Calculated properties

* Ir thermal ALD on Ir(100) with a CpIr(CO)2–O3–H2 pulse sequence, doses: 10 Pa for 2 s then 100 Pa for 10 s then 100 Pa for 10 s, with 5 s purges: a mean-field microkinetic model on r2SCAN+rVV10//rev-vdW-DF2 (worse than guessing on published processes) (remark: this model missed its lab check; the precursor already loosens a ligand as it lands; the model has no sink for the precursor's carbon, so any that stays limits growth; no sign that the precursor is stable) highest temperature of the ALD window, scanned from 50 to 400 °C 400 °C